DFT results

O vacancy near the o-HfO2(100)/a-SiO2 interface, 5.7 Å into the orthorhombic HfO2 from interface 2, at a site bonded to 3 Hf; DFT (r2SCAN) (remark: one site in one model; the same calculation in HSE06 missed its lab check); E(+1/0) − E_v, orthorhombic HfO2 3.33 eV; E(0/-2) − E_v, orthorhombic HfO2 4.47 eV